Calculated properties

- Mo(110) with 5.4 Cl per nm² on its terrace, etch step *MoCl4 + *Cl → MoCl5(g) (the Mo is an adatom, and takes Cl from the terrace), 1.12 nm² cell: rev-vdW-DF2//r2SCAN+rVV10 (remark: not checked against measurements) energy of reaction to the adsorbed products, desorption energy not included 0.28 eV, energy change to the adsorbed product in its lowest-energy binding mode found -0.14 eV
- wurtzite ZnO (P63mc), Cu on Zn's site next to Sn on Zn's site, charge +1, atom: Sn with 4 O at 1.95 to 2.04 Å, part of the defect: r2SCAN ΔSCF (remark: such values missed their lab check, which had only other elements; less sure, as charge may have moved towards the hole) Sn 3d core-level binding energy shift relative to substitutional Sn on the Zn site in charge state +2 -0.77 eV, final-state component of the Sn 3d CLS (vs. Sn_Zn with q = +2) -0.17 eV